First-principles data

Calculations on Mg5ZrZn6 (Cmmm) with r²SCAN yield an imaginary part of the interband dielectric function at 3 eV of 15 and an imaginary part of the interband dielectric function at 5 eV of 3.5.